Q: What does r²SCAN+rVV10 give for fluorinated α-Al2O3(0001) (15.3 bridging F/nm²) with adsorbed SiH2I2 (non-dissociative adsorption, θ = 0.73 nm⁻²) (remark: not checked against measurements)?
A: The adsorption energy (negative if bound) is -0.34 eV.